[r2SCAN+rVV10 and r2SCAN] La3PSe6 in Cmc21: highest longitudinal piezoelectric constant e = 0.27 C/m2, piezoelectric coefficient d33 maximized over crystal orientation = 5.5 pC/N, maximum shear piezoelectric coefficient d = 6.0 pC/N, magnitude of the piezoelectric charge constant under hydrostatic pressure = 2.1 pC/N, maximum longitudinal g coefficient = 48.7 mV m/N, maximum piezoelectric coupling k² for the thickness mode = 1.0 %
[r2SCAN] Cu2CdGeTe2S2 in C2: highest longitudinal piezoelectric constant e = 0.07 C/m2, piezoelectric coefficient d33 maximized over crystal orientation = 1.6 pC/N, maximum shear piezoelectric coefficient d = 3.6 pC/N, magnitude of the piezoelectric charge constant under hydrostatic pressure = 0.3 pC/N, maximum longitudinal g coefficient = 12.3 mV m/N, maximum piezoelectric coupling k² for the thickness mode = 0.0 %
[r2SCAN] orthorhombic MgCd₂O₃ in Cmc2₁, orthorhombic: highest longitudinal piezoelectric constant e = 1.69 C/m2, piezoelectric coefficient d33 maximized over crystal orientation = 43.4 pC/N, maximum shear piezoelectric coefficient d = 50.5 pC/N, magnitude of the piezoelectric charge constant under hydrostatic pressure = 7.5 pC/N, maximum longitudinal g coefficient = 236 mV m/N, maximum piezoelectric coupling k² for the thickness mode = 21.7 %
[r2SCAN+U and HSE06] tetragonal LiFe(SeO₃)₂ in I-42d, tetragonal: highest longitudinal piezoelectric constant e = 0.11 C/m2, piezoelectric coefficient d33 maximized over crystal orientation = 2.0 pC/N, maximum shear piezoelectric coefficient d = 7.1 pC/N, magnitude of the piezoelectric charge constant under hydrostatic pressure = 0.0 pC/N, maximum longitudinal g coefficient = 25.7 mV m/N, maximum piezoelectric coupling k² for the thickness mode = 0.2 %
[r2SCAN+rVV10 and r2SCAN] tetragonal MgHg₂CdTe₄ in I-42m, tetragonal: highest longitudinal piezoelectric constant e = 0.12 C/m2, piezoelectric coefficient d33 maximized over crystal orientation = 3.1 pC/N, maximum shear piezoelectric coefficient d = 6.5 pC/N, magnitude of the piezoelectric charge constant under hydrostatic pressure = 0.0 pC/N, maximum longitudinal g coefficient = 23.5 mV m/N, maximum piezoelectric coupling k² for the thickness mode = 0.2 %
[r2SCAN+rVV10 and r2SCAN] monoclinic In₃AsSe₃ in Cm, monoclinic: highest longitudinal piezoelectric constant e = 0.26 C/m2, piezoelectric coefficient d33 maximized over crystal orientation = 5.0 pC/N, maximum shear piezoelectric coefficient d = 9.4 pC/N, magnitude of the piezoelectric charge constant under hydrostatic pressure = 3.4 pC/N, maximum longitudinal g coefficient = 52.4 mV m/N, maximum piezoelectric coupling k² for the thickness mode = 1.2 %
[r2SCAN] orthorhombic Na₃VOS₃ in Cmc2₁, orthorhombic: highest longitudinal piezoelectric constant e = 0.22 C/m2, piezoelectric coefficient d33 maximized over crystal orientation = 6.3 pC/N, maximum shear piezoelectric coefficient d = 10.4 pC/N, magnitude of the piezoelectric charge constant under hydrostatic pressure = 0.6 pC/N, maximum longitudinal g coefficient = 113 mV m/N, maximum piezoelectric coupling k² for the thickness mode = 1.7 %
[r2SCAN and HSE06] RuOF3 in P212121: highest longitudinal piezoelectric constant e = 0.15 C/m2, piezoelectric coefficient d33 maximized over crystal orientation = 1.7 pC/N, maximum shear piezoelectric coefficient d = 4.1 pC/N, magnitude of the piezoelectric charge constant under hydrostatic pressure = 0.0 pC/N, maximum longitudinal g coefficient = 20.6 mV m/N, maximum piezoelectric coupling k² for the thickness mode = 0.3 %
[r2SCAN+rVV10 and r2SCAN] rhombohedral HgCd₄S₅ in R3m, rhombohedral: highest longitudinal piezoelectric constant e = 0.49 C/m2, piezoelectric coefficient d33 maximized over crystal orientation = 10.5 pC/N, maximum shear piezoelectric coefficient d = 18.4 pC/N, magnitude of the piezoelectric charge constant under hydrostatic pressure = 0.1 pC/N, maximum longitudinal g coefficient = 98.1 mV m/N, maximum piezoelectric coupling k² for the thickness mode = 2.5 %
[r2SCAN] Nd3CuSiS7 in P63: highest longitudinal piezoelectric constant e = 0.69 C/m2, piezoelectric coefficient d33 maximized over crystal orientation = 11.7 pC/N, maximum shear piezoelectric coefficient d = 14.9 pC/N, magnitude of the piezoelectric charge constant under hydrostatic pressure = 0.0 pC/N, maximum longitudinal g coefficient = 78.4 mV m/N, maximum piezoelectric coupling k² for the thickness mode = 3.1 %
[r2SCAN] LuCuS2 in P3m1: highest longitudinal piezoelectric constant e = 0.43 C/m2, piezoelectric coefficient d33 maximized over crystal orientation = 4.3 pC/N, maximum shear piezoelectric coefficient d = 8.2 pC/N, magnitude of the piezoelectric charge constant under hydrostatic pressure = 1.2 pC/N, maximum longitudinal g coefficient = 32.8 mV m/N, maximum piezoelectric coupling k² for the thickness mode = 0.9 %